DFT results

Th$_8$Cd$_3$Cu (P422, no. 89) by r2SCAN → DOS within ~0.4 eV of E$_F$ 1.143 states/eV per atom
WC-type tantalum monocarbide (P-6m2, no. 187), neutral C monovacancy ($\mathrm{V_{C}}$), 36-atom supercell by r²SCAN+SOC → DOS within ~0.4 eV of E$_F$ 0.623 states/eV per atom
TaNbC2 (P-6m2) by PBE → DOS within ~0.4 eV of E$_F$ 0.381 states/eV per atom
Ba$_3$N (P6$_3$/mcm, no. 193), Sr at the Ba position ($\mathrm{Sr_{Ba}}$), 1 in every 18 substituted by PBEsol → DOS within ~0.4 eV of E$_F$ 0.862 states/eV per atom
TiTaCN (R3m, no. 160), Bi at the Ti position ($\mathrm{Bi_{Ti}}$), 1 in every 13 substituted by LDA → DOS within ~0.4 eV of E$_F$ 0.326 states/eV per atom
Ba2FeTaO6 (P4/mmm), N substituting for O (next to 1 Ta), 16.7% N by r2SCAN (remark: doubtful: the average over energy may be far from the value at the Fermi level itself, and can even change the other way) → DOS within ~0.4 eV of E$_F$ 0.119 states/eV per atom, spin polarization near E$_F$ 50.17 %
SnCSi$_6$ (P-42m, no. 111), Sb at the Si position ($\mathrm{Sb_{Si}}$) (next to 1 C), 1 in every 24 substituted by PBEsol → DOS within ~0.4 eV of E$_F$ 0.232 states/eV per atom
MoNi (P4/mmm, no. 123), W at the Mo position ($\mathrm{W_{Mo}}$), doped with 25% tungsten and biaxially strained by +1.6% in the (001) plane by PBEsol → DOS within ~0.4 eV of E$_F$ 0.985 states/eV per atom
copper, Hf substitutional ($\mathrm{Hf_{Cu}}$), 1 in every 27 substituted by PBEsol → DOS within ~0.4 eV of E$_F$ 0.338 states/eV per atom
ordered GaSb$_{0.75}$As$_{0.25}$ (P-43m, no. 215) by PBE → DOS within ~0.4 eV of E$_F$ 0.045 states/eV per atom, shear modulus (VRH average) 30.83 GPa, Hill Young's modulus E$_H$ 76.23 GPa, mixing energy relative to GaSb and GaAs in the F-43m structure 21.25 meV per atom
TaWSe$_2$Te$_2$ (P-6m2, no. 187) by rev-vdW-DF2 (remark: doubtful) → DOS within ~0.4 eV of E$_F$ 0.476 states/eV per atom
NbSnS$_4$ (P-3m1, no. 164), Ga at the Sn position ($\mathrm{Ga_{Sn}}$), 1 in every 4 substituted by r2SCAN → DOS within ~0.4 eV of E$_F$ 0.440 states/eV per atom